We ran HSE06 on LaBi₇Fe₆(BO₃)₁₄ (#148) and found that its calculated density is 5.88 g/cm³ and its formation energy ΔEcp relative to the most competing phases is 38 meV per atom.
When PON (#24) is calculated with r2SCAN, the EST (hole) is 0.47 eV and the single-particle level of the hole polaron measured from the VBM is 1.41 eV.
We ran r2SCAN on the Rb-W-Mo-Bi compound RbW₃₀Mo₁₂Bi₄ (#123) and found that its magnetic moment per atom is 0.00 μB/atom.
When Cs2RbMg2Cl7 (I4/mmm) is calculated with r2SCAN+rVV10, the calculated density is 3.20 g/cm³, the formation energy ΔEcp relative to the most competing phases is 9 meV per atom and the atomization energy per atom is 3.60 eV per atom.
We ran r2SCAN on SnB2O4 (Pbcn) and found that its calculated density is 4.20 g/cm³, its formation energy ΔEcp relative to the most competing phases is 44 meV per atom and its atomization energy per atom is 6.05 eV per atom.
When NaY₁₁C₆ (sodium yttrium carbide) (#156) is calculated with r2SCAN, the theoretical energy band gap is 0.00 eV.
When the (010) surface of Be₂Ge₂AsP₃ (#7) is calculated with the study of adsorption in HSE06 (starting from r2SCAN's structures), the ΔE_ads(CO) at the HSE06 level is -0.63 eV.
We ran r2SCAN+rVV10 on FrBO₂ (#62) and found that its modulus of elasticity in shear is 13 GPa and its elastic modulus is 35 GPa.
We ran r2SCAN+rVV10 on NaLi₂As (sodium lithium arsenide) (#225) and found that its calculated density is 2.87 g/cm³, its formation energy ΔEcp relative to the most competing phases is 13 meV per atom and its atomization energy per atom is 2.57 eV per atom.
We ran r2SCAN on Hf(CN2)2 (P42/mnm) and found that its formation energy is -0.59 eV per atom.
When CrV₂Te₃ (chromium vanadium telluride) (#182) is calculated with r2SCAN+rVV10, the formation energy is -0.52 eV per atom.
We ran r2SCAN+rVV10 on Ba₂ZrTiS₆ (barium zirconium titanium sulfide) (#7) and found that its theoretical energy band gap is 0.85 eV.